compound & space group & theory & remark & energy of mixing from MoNi4 and VNi4 in the I4/m structure [meV/atom] \\
\hline
VMoNi$_{8}$ & P4/m & LDA & doubtful: it includes the strain energy of another functional's geometry & 0.973 \\